First-principles data

DFT-r2SCAN run on Sc6GaS4 (Cmcm) finished: volume-normalised absorption cross-section of a small spherical particle in water over 400–700 nm = 30 μm²/μm³, volume-normalised absorption cross-section of a small spherical particle in water over 700–1350 nm = 7.8 μm²/μm³
DFT-r2SCAN run on CuAu4Zn2Al (R-3m) finished: volume-normalised absorption cross-section of a small spherical particle in water over 400–700 nm = 17 μm²/μm³, volume-normalised absorption cross-section of a small spherical particle in water over 700–1350 nm = 2.4 μm²/μm³